DFT results

## reaction Ti(CH3CH(CH3)O)4(NH2)* → Ti(CH3CH(CH3)O)3(NH2)* + CH3CH(CH3)O* on N/Ti-terminated TiN(100)
rev-vdW-DF2 results
titanium-oxygen distance in the activated complex (bond being broken): 3.50 Å
imaginary frequency of the transition state (magnitude, rigid slab): 24 1/cm
q_Bader(ads) at the TS: -1.13 e
zero-point energy contribution to the forward activation barrier: -0.04 eV

## Ni located at the Σ7 (321)[-111] symmetrical tilt grain boundary in body-centred cubic W, solute concentration at the boundary of 1 atom/0.94 nm²
RPBE results
remark: only its sign in r2SCAN was checked against measurements
Rice-Wang change in cleavage work per impurity atom (negative when embrittling), impurity at its minimum-energy site on either cleaved surface: -0.31 eV

## clean Si(001)-(2×1) under +1.5% biaxial strain, reaction Si2H6(g) → Si2H5* + H* (dissociative adsorption) at the two atoms of one dimer (bare Si and bare Si), surface supercell of 2.44 nm²
HSE06-D3(BJ)//r²SCAN+rVV10 results
remark: r2SCAN+rVV10 missed its lab check on barriers
E_a from the adsorbed state: 0.22 eV
transition state energy with respect to the isolated reactants: -0.60 eV
reverse barrier height E_b,rev: 2.10 eV
maximum uphill energy along the reaction pathway, from any state to any later one: 0.22 eV

## bare NiSi(010), in the setting Pnma, whose b is the shortest axis, surface Si atom (bonded to 4 Ni and Si, and to C of the adsorbate; 0.2 Å above the adsorbate-free surface's top heavy atom) beside reacted AlEt3 (split into C4H10Al (on Ni) and C2H5 (on Si)), coverage 0.89 per nm²
r²SCAN+rVV10 results
remark: the thin slab distorts; the surface is metastable, as it has a lower form; other products may be lower
smallest bond length d(Si–Ni): 2.32 Å
longest Si–Ni bond length: 2.48 Å
Si-Si bond distance: 2.47 Å
r(Si_surf–C_ads): 1.91 Å

## low-density a-InGaZnO4 (ρ = 5.24 g/cm³), O atom (of a hydroxyl; neighbours Zn at 2.03 Å (which has 4 O), Zn at 2.11 Å (4 O), Zn at 2.12 Å (4 O); H at 0.971 Å; 0.97 Å from the defect) at interstitial H (charge +1; as a hydroxyl; nearest metals Zn at 2.5 Å, Zn at 2.6 Å, Zn at 2.6 Å, In at 2.7 Å and In at 3.2 Å), 1 eV line broadening, absolute energy scale set by the measured peak of ZnO
r²SCAN with a full core hole results
remark: not checked against measurements; a learned potential made the glass; includes a lasting rearrangement of the glass
O K-edge absorption intensity at the top of peak 1 of 2 (as a cross section): 1.34 Mb
peak absorption cross section at the oxygen K edge (2nd peak out of 2): 1.18 Mb

## MeNH2 adsorbed on bare Rh(111), coverage 1.01 per nm², intact
r²SCAN+rVV10 results
minimum N-Rh distance between adsorbate N and surface Rh: 2.13 Å
largest C-N bond length change, adsorbed minus free molecule: 0.014 Å
largest N-H bond length change, adsorbed minus free molecule: 0.005 Å
largest C-H bond length change, adsorbed minus free molecule: -0.004 Å

## 4H-SiC in P63mc, Cu migration by the interstitial mechanism, path: the lowest for long-range travel, charge +1
r2SCAN results
remark: not checked against measurements
E_mig: 1.70 eV

## CH3Cl(ads) → CH3(ads) + Cl(ads) on Ni-terminated δ-Ni2Si(100) (axes b < a < c)
harmonic transition-state theory on RPBE//rev-vdW-DF2 results
log10 of the forward rate constant in s⁻¹ at 200 °C: 3.7
log10 of the forward rate constant in s⁻¹ at 300 °C: 5.2
log10 of the forward rate constant in s⁻¹ at 400 °C: 6.3
log10(k_rev/s⁻¹) at 300 °C, per site at unit coverages: -1.5
base-10 logarithm of the reactive sticking coefficient at 300 °C: -8.3

## substitutional H on the O site in the TaC(001)/m-HfO2(001)/TaC(001) metal–insulator–metal stack, d = 1.9 Å from the electrode's outermost plane, interface 1, 2 Hf + 1 Ta coordination, 7.5×10¹³ cm^-2
HSE06 results
remark: one site in one model; includes another atom's leaving its site; includes a wider rearrangement of the stack; only its sign was checked against measurements
electron Schottky barrier shift (positive if the effective work function rises): 0.00 eV

## hydroxylated hexagonal La2O3(0001), with 10.0 OH per nm², reaction BuSH → SBu* + H* (by S-H scission; BuSH = butanethiol), 1.20 nm² cell, gas at 10 Pa
transition-state theory on HSE06-D3(BJ)//r²SCAN+rVV10 results
remark: r2SCAN+rVV10 missed its lab check on sticking probabilities; includes a rearrangement of the surface; no saddle was found; the product can fall back, so it assumes a further step that takes 1 s; the slab has a lower form; the surface has many forms, and lower ones may exist; with estimated vibrations
log10 of the net rate per site in s⁻¹ at 150 °C, ignoring competing reactions: 3.9
log10 of the net rate per site in s⁻¹ at 250 °C, ignoring competing reactions: 0.8
log10 of the net rate per site in s⁻¹ at 350 °C, ignoring competing reactions: -1.5
log10 of the net rate per site in s⁻¹ at 450 °C, ignoring competing reactions: -3.1

## zinc-blende BP in F-43m, No. 216, Si interstitial defect (Si_i), charge state +2, free-carrier scattering neglected, defect concentration 1 × 10²⁰ cm⁻³
HSE06 (partly with r²SCAN force constants) + T-matrix and Boltzmann transport results
remark: the same calculation in r2SCAN missed its lab check on dopants that give free carriers; from a small supercell, whose images affect the defect strongly; the force constants are rough
average phonon-defect scattering rate at 1.5 THz due to force-constant changes only: 0.070 ns⁻¹
average phonon-defect scattering rate at 2 THz due to force-constant changes only: 0.23 ns⁻¹
average phonon-defect scattering rate at 3 THz due to force-constant changes only: 1.3 ns⁻¹
average phonon-defect scattering rate at 4 THz due to force-constant changes only: 4.7 ns⁻¹
average phonon-defect scattering rate at 6 THz due to force-constant changes only: 45 ns⁻¹
average phonon-defect scattering rate at 8 THz due to force-constant changes only: 110 ns⁻¹

## splitting of Ge(OH)3-OH at its Ge-O bond by HF with water as the solvent, with 3 extra explicit water molecules and 1 M etchant, via an associative route
r²SCAN-D4/SMD//B3LYP-D4 results
remark: this method missed its lab check
Gibbs free energy of the product complex relative to the separated reactants at 25 °C: -5.6 kJ mol⁻¹

## the Σ29 (423)[11-2] symmetric tilt grain boundary in CsCl-type NiAl
PBEsol results
remark: not checked against measurements
W_sep: 3.23 J m⁻²

## conversion of the ring species cyclo[C(CH2CH3)(O)CCHCHCHCH]* to cyclo[C(CH2CH3)(O)CCCHCHCH]* with release of H* onto Mo(321)
RPBE//rev-vdW-DF2 results
barrier height from the adsorbed reactant to the transition state: 0.78 eV

## rutile TiO2 in P42/mnm, No. 136, Mg-on-Ti substitution (MgTi), charge -1, spin 1/2, about Cs symmetry, nucleus: Mg with 6 O at 2.03 to 2.08 Å, part of the defect, 2.08 Å from the atom with the most spin
HSE06 results
remark: this charge is never the stable one; the isotropic part lacks core polarization
²⁵Mg principal hyperfine coupling constant of smallest magnitude: 1.66 MHz
magnesium-25 hyperfine interaction along the principal axis of second-strongest coupling: 2.45 MHz
largest-magnitude principal value of the ²⁵Mg hyperfine tensor: 2.51 MHz

## Ru(C2H4)Cl(CO)3(ads) → RuCl(CO)3(ads) + C2H4(ads) on RuAl(100) with Al termination
r²SCAN+rVV10//rev-vdW-DF2 results
remark: the same calculation in rev-vdW-DF2 missed its lab check; further bonds break past the saddle
barrier height from the adsorbed reactant to the transition state: 0.97 eV

## surface reaction CCHCCHC_ads → CHCCHC_ads + C_ads over Ru(10-11)
RPBE//rev-vdW-DF2 results
barrier height from the adsorbed reactant to the transition state: 0.55 eV

## aqueous oxidation of the Si-H bond of Si(OSiH3)(SiH3)2-H (a cluster model of silicon's native oxide) by HO2⁻, extra explicit H2O: 3, etchant: 1 mol/L, reaction type: multistep oxidation
ωB97M-V/C-PCM//B3LYP-D4 results
remark: this method missed its lab check; probably too high, as this functional overestimates saddles with a long O-O bond
Gibbs free energy barrier at 25 °C (largest rise from the reactants or any preceding minimum): 59.4 kJ mol⁻¹
log10 of the pseudo-first-order Eyring rate constant per bond in s⁻¹ at 25 °C and 1 mol/L etchant: 2.4

## Cu2O(100) with 5.6 bridging OH/nm² (model of native copper oxide), reaction [C4H9O3P]H* + MoCl5 → [C4H9O3P]MoCl4* + HCl at a full inhibitor layer of butylphosphonic acid (bound by BuPO3H2 + OH* → PC4H10O3* + H2O; 5.6 per nm²), supercell area of 1.43 nm²
rev-vdW-DF2//r²SCAN+rVV10 results
remark: not checked against measurements; from a constrained structure, not a true saddle
TS energy relative to separated reactants: 4.59 eV

## a-SiO2 slab with 4.1 surface OH per nm², reaction Ru(C6H6)(chd) → Ru(C6H6)* + chd (Ru(C6H6)(chd) = (benzene)(1,3-cyclohexadiene)ruthenium) at a full inhibitor layer of bis(dimethylamino)dimethylsilane (bound by SiMe2(NMe2)2 + H* → SiC4H12N* + C2H7N; 2.1 per nm²), less one molecule per cell,, 1.45 nm² supercell, gas pressure 10 Pa
transition-state theory on r²SCAN+rVV10 results
remark: not checked against measurements; from a constrained structure, not a true saddle; one patch of a glass that a learned potential made; the constraint may raise the top; the reference layer relaxed to a lower form; the slab has a lower form; the true top may be higher; with estimated vibrations
log10 A (s⁻¹), reaction from the adsorbed state, 250 °C: 12.8
log k (base 10, k in s⁻¹) for the surface reaction from the adsorbed state at 250 °C: -21.6

## gas-phase dissociation FeCpMe(CO) → FeCpMe + CO
PBE0-D3(BJ)//ωB97X-D3(BJ) results
remark: not checked against measurements; a structure keeps a stray imaginary mode
BDE(0 K): 0.72 eV

## (Be, Hf)-codoped w-AlN with Be on 4.17% and Hf on 4.17% of cation sites, zero pressure, one Al44Be2Hf2N48 SQS
HSE06 results
remark: not checked against measurements
lattice constant a: 3.118 Å
lattice parameter c: 4.962 Å

## Ba-substituted polar orthorhombic ZrO2 with Ba on 6.25% of cation sites and 3.12% of the O sites vacant to compensate it, one Zr30Ba2O62 quasi-random supercell as a single-domain (001) film, equibiaxial strain of -2%, Voigt axes set with 1 on the long axis and 3 on the polarization vector counted from the fluorite structure
r²SCAN+rVV10 results
remark: functionals disagree widely
clamped-ion piezoelectric stress constant e33: 0.57 C/m2
internal-strain contribution to the piezoelectric constant e33: -1.67 C/m2

## gaseous SiH(NH2), name: amidohydridosilicon
binary-encounter-Bethe (BEB) theory on Hartree-Fock orbitals with an ωB97M-V threshold results
remark: not checked against measurements
70 eV total electron ionisation (EI) cross-section: 6.60 Å²
100 eV total electron ionisation (EI) cross-section: 6.19 Å²
200 eV total electron ionisation (EI) cross-section: 4.67 Å²
500 eV total electron ionisation (EI) cross-section: 2.64 Å²
1000 eV total electron ionisation (EI) cross-section: 1.58 Å²